First-principles data

When an In atom (neighbours O at 2.09, 2.10, 2.11, 2.18 and 2.24 Å; nearest metal Ga at 3.19 Å; 4.28 Å from the defect) at an O vacancy (charge +1; the missing O was bonded to 1 In and 3 Ga; nearest metals Ga at 1.9 Å, Ga at 2.2 Å, Ga at 2.3 Å, In at 2.5 Å and Ga at 3.4 Å) in amorphous InGaO_x (In/Ga = 1/5) is calculated with r2SCAN (remark: a learned potential made the glass; this form is never the stable one in HSE06), the s-channel spin population in the atom's projector augmented-wave sphere is 0.004 electrons, the p spin population ρ_p inside the atom's PAW sphere is 0.002 electrons and the n_d↑ − n_d↓ in the atom's PAW sphere is 0.000 electrons.

We ran r2SCAN on a Zn atom (neighbours O at 1.89, 1.90 and 1.97 Å; nearest metal In at 2.97 Å; 1.92 Å from the defect) at an O vacancy (charge +1; the missing O was bonded to 3 In and 1 Zn; nearest metals Zn at 1.9 Å, In at 2.0 Å, In at 2.4 Å, In at 2.7 Å and Zn at 3.5 Å) in amorphous multicomponent oxide with In, Ga and Zn cations in a mole ratio of 2:1:1 (remark: a learned potential made the glass; this form is never the stable one in HSE06) and found that its s-channel spin population in the atom's projector augmented-wave sphere is 0.010 electrons, its p spin population ρ_p inside the atom's PAW sphere is 0.026 electrons and its n_d↑ − n_d↓ in the atom's PAW sphere is 0.017 electrons.

When an H atom (neighbours Zn at 1.92 Å (which has 5 O), In at 1.97 Å (4 O); nearest O at 2.37 and 2.57 Å) with the most spin in its sphere at interstitial H (charge 0; as H on metal; nearest metals Zn at 1.9 Å, In at 2.0 Å, Ga at 2.6 Å, In at 2.9 Å and Zn at 3.0 Å) in amorphous multicomponent oxide with In, Ga and Zn cations in a mole ratio of 3:1:2 is calculated with LAK on r2SCAN geometries (remark: a learned potential made the glass; the structure isn't a minimum in HSE06; this form is never the stable one in HSE06), the s-channel spin population in the atom's projector augmented-wave sphere is 0.164 electrons.

When an O atom (neighbours Ga at 1.85 Å (which has 3 O), Zn at 1.92 Å (5 O), In at 2.14 Å (5 O), Zn at 2.16 Å (4 O); 2.58 Å from the defect) at an O vacancy (charge +1; the missing O was bonded to 1 In, 1 Ga and 2 Zn; nearest metals Ga at 1.8 Å, Zn at 2.1 Å, Zn at 2.1 Å, In at 2.7 Å and In at 3.2 Å) in InGaZnO4 in the amorphous state is calculated with r2SCAN (remark: a learned potential made the glass; this form is never the stable one in HSE06), the s-channel spin population in the atom's projector augmented-wave sphere is 0.005 electrons and the p spin population ρ_p inside the atom's PAW sphere is 0.043 electrons.

We ran r2SCAN on an O atom (neighbours Zn at 1.96 Å (which has 4 O), In at 2.14 Å (5 O), In at 2.20 Å (5 O), In at 2.30 Å (4 O); 4.06 Å from the defect) at an O vacancy (charge +1; the missing O was bonded to 3 In; nearest metals In at 2.3 Å, In at 2.4 Å, In at 2.8 Å, In at 3.0 Å and In at 3.2 Å) in amorphous InZnO_x (In/Zn = 5/1) (remark: a learned potential made the glass; it may ionize in a larger cell; this form is never the stable one in HSE06) and found that its s-channel spin population in the atom's projector augmented-wave sphere is 0.007 electrons and its p spin population ρ_p inside the atom's PAW sphere is 0.036 electrons.

When an In atom (neighbours O at 2.08, 2.13, 2.14 and 2.15 Å; nearest metal Ga at 3.08 Å; 1.92 Å from the defect) at an O vacancy (charge +1; the missing O was bonded to 4 In; nearest metals In at 1.9 Å, In at 2.1 Å, In at 2.3 Å, In at 2.8 Å and Zn at 3.8 Å) in amorphous multicomponent oxide with In, Ga and Zn cations in a mole ratio of 3:1:1 is calculated with LAK on r2SCAN geometries (remark: a learned potential made the glass; the structure isn't a minimum in HSE06; this form is never the stable one in HSE06), the s-channel spin population in the atom's projector augmented-wave sphere is 0.030 electrons, the p spin population ρ_p inside the atom's PAW sphere is 0.032 electrons and the n_d↑ − n_d↓ in the atom's PAW sphere is 0.011 electrons.

We ran HSE06 on r2SCAN geometries on a Ga atom (neighbours O at 1.84, 1.89, 1.94, 2.04 and 2.04 Å; nearest metal Zn at 2.83 Å; 4.02 Å from the defect) at an O vacancy holding one H (charge 0; as H on metal; the missing O was bonded to 2 Ga and 1 Zn; nearest metals Ga at 1.6 Å, Zn at 2.1 Å, Ga at 2.3 Å, Ga at 3.1 Å and Zn at 3.1 Å) in amorphous multicomponent oxide with In, Ga and Zn cations in a mole ratio of 1:2:1 (remark: a learned potential made the glass; this form is never the stable one in HSE06) and found that its s-channel spin population in the atom's projector augmented-wave sphere is 0.001 electrons, its p spin population ρ_p inside the atom's PAW sphere is 0.002 electrons and its n_d↑ − n_d↓ in the atom's PAW sphere is 0.001 electrons.

When an In atom (neighbours O at 2.07, 2.10, 2.21, 2.21 and 2.21 Å; nearest metal Ga at 3.01 Å; 4.43 Å from the defect) at an O vacancy (charge +1; the missing O was bonded to 1 Ga and 3 Zn; nearest metals Zn at 1.7 Å, Zn at 1.7 Å, Zn at 2.5 Å, Ga at 2.8 Å and Zn at 3.1 Å) in amorphous multicomponent oxide with In, Ga and Zn cations in a mole ratio of 1:3:6 is calculated with LAK on r2SCAN geometries (remark: a learned potential made the glass; this form is never the stable one in HSE06), the s-channel spin population in the atom's projector augmented-wave sphere is 0.001 electrons, the p spin population ρ_p inside the atom's PAW sphere is -0.001 electrons and the n_d↑ − n_d↓ in the atom's PAW sphere is 0.000 electrons.

We ran LAK on r2SCAN geometries on an In atom (neighbours O at 2.11, 2.19, 2.20, 2.22 and 2.40 Å; nearest metal In at 3.06 Å; 2.1 Å from the defect) with the most spin in its sphere at an O vacancy (charge +1; the missing O was bonded to 3 In and 1 Ga; nearest metals In at 2.1 Å, In at 2.1 Å, Ga at 2.4 Å, In at 2.6 Å and In at 3.6 Å) in amorphous InGaO_x (In/Ga = 3/1) (remark: a learned potential made the glass; it may ionize in a larger cell; this form is never the stable one in HSE06) and found that its s-channel spin population in the atom's projector augmented-wave sphere is 0.079 electrons, its p spin population ρ_p inside the atom's PAW sphere is 0.056 electrons and its n_d↑ − n_d↓ in the atom's PAW sphere is 0.007 electrons.

We ran LAK on r2SCAN geometries on an O atom (neighbours Ga at 1.87 Å (which has 4 O), Ga at 1.98 Å (5 O), Ga at 2.10 Å (6 O); 3.21 Å from the defect) at an O vacancy (charge +1; the missing O was bonded to 3 Ga; nearest metals Ga at 1.9 Å, Ga at 2.4 Å, Ga at 3.0 Å, Ga at 3.2 Å and Ga at 3.7 Å) in Ga2O3 in the amorphous state (remark: a learned potential made the glass; this form is never the stable one in HSE06) and found that its s-channel spin population in the atom's projector augmented-wave sphere is 0.006 electrons and its p spin population ρ_p inside the atom's PAW sphere is 0.047 electrons.

When an O atom (neighbours Ga at 1.87 Å (which has 3 O), Zn at 2.08 Å (5 O), In at 2.12 Å (6 O), In at 2.28 Å (6 O); 3.2 Å from the defect) at an O vacancy (charge +1; the missing O was bonded to 1 In, 1 Ga and 1 Zn; nearest metals Ga at 1.9 Å, Zn at 2.4 Å, In at 2.5 Å, Zn at 2.9 Å and In at 3.5 Å) in amorphous multicomponent oxide with In, Ga and Zn cations in a mole ratio of 4:2:3 is calculated with r2SCAN (remark: a learned potential made the glass; it may ionize in a larger cell; this form is never the stable one in HSE06), the s-channel spin population in the atom's projector augmented-wave sphere is 0.006 electrons and the p spin population ρ_p inside the atom's PAW sphere is 0.038 electrons.

When an O atom (neighbours Ga at 1.86 Å (which has 3 O), Ga at 1.88 Å (4 O), Ga at 1.89 Å (4 O); 5.42 Å from the defect) at an O vacancy holding one H (charge 0; as H on metal; the missing O was bonded to 2 Ga and 1 Zn; nearest metals Ga at 1.9 Å, Ga at 2.0 Å, Zn at 2.1 Å, Ga at 2.6 Å and Zn at 3.1 Å) in amorphous GaZnO_x (Ga/Zn = 2/1) is calculated with LAK on r2SCAN geometries (remark: a learned potential made the glass; this form is never the stable one in HSE06), the s-channel spin population in the atom's projector augmented-wave sphere is 0.007 electrons and the p spin population ρ_p inside the atom's PAW sphere is 0.045 electrons.